First-principles data

ZrSn$_{2}$GeO$_{8}$ (space group I$\bar{4}$, tetragonal)
functional: DFT-PBE
remark: doubtful: the cell and its end members may not have kept one structure
mixing energy relative to Zr$_{3}$GeO$_{8}$ and Sn$_{3}$GeO$_{8}$ in the I$\bar{4}$2m structure: 6.364 meV per atom